Simulation summary

| formula | symmetry | case | functional | D(E) averaged from about 0.2 eV below to about 0.2 eV above E$_{F}$ [states/eV per atom] | strain energy [meV/atom] | direction-averaged in-plane stress σ$_{ip}$ (positive for tension) [GPa] |
|---|---|---|---|---|---|---|
| intermetallic Ni$_{3}$Ag$_{3}$Sn$_{2}$ | #25 | (010) in-plane biaxial strain of +0.5% | PBEsol | 0.608 | 0.373 | 0.796 |